First-principles data

We ran r²SCAN on tetragonal NbAl3 in I4/mmm, no. 139 (D0₂₂, shear (001)/[010], all other stress components relaxed) (remark: past the first instability in r2SCAN) and found that its normal strain ε_n across the shear plane at γ = 24.5% is 4.5 %, its normal strain ε_n across the shear plane at γ = 28% is 5.6 %, its normal strain ε_n across the shear plane at γ = 31.5% is 6.8 %, its normal strain ε_n across the shear plane at γ = 35% is 8.0 % and its normal strain ε_n across the shear plane at γ = 38.5% is 9.4 %.
When an ordered alloy with beryllium at a site fraction x = 1/16 on the germanium sublattice of Ge in Fd-3m, no. 227 (cell formula Ge15Be, SG F-43m, charge 0, shear plane (111), shear direction [11-2], other σ_ij = 0) is calculated with r²SCAN, the normal strain ε_n across the shear plane at γ = 21% is -0.3 %, the normal strain ε_n across the shear plane at γ = 24.5% is -0.2 %, the normal strain ε_n across the shear plane at γ = 28% is -0.1 %, the normal strain ε_n across the shear plane at γ = 31.5% is -0.3 %, the normal strain ε_n across the shear plane at γ = 35% is -0.4 % and the normal strain ε_n across the shear plane at γ = 38.5% is -0.5 %.